DFT results

## orthorhombic Sc3InB2N6 (Amm2, no. 38)
PET-MAD-S 1.6 (machine-learned potential) results
energy of formation: -0.73 eV/atom

## orthorhombic NbSnS4 (Pmmn, no. 59)
HSE06+D3(BJ) results
remark: doubtful: it includes the strain energy of another functional's geometry
energy of formation: -0.63 eV/atom